First-principles data

| formula | case | theory | Δz of OH at 7.74 fs [Å] | Δz of OH at 16.45 fs [Å] | Δz of OH at 25.45 fs [Å] | Δz of OH at 37.45 fs [Å] | Δz of OH at 50.95 fs [Å] |
|---|---|---|---|---|---|---|---|
| hydroxylated wurtzite ZnO(0001), with 5.6 bridging OH per nm² | recoil ejection of OH from the surface, T = 0 K, supercell area 1.08 nm², one trajectory following a 4.499 eV outward normal recoil of the whole OH species, with its O atom 0.96 Å deeper than the topmost atom and 3 O–Zn bonds to the surface | r²SCAN molecular dynamics | 0.54 | 1.06 | 1.52 | 2.03 | 2.51 |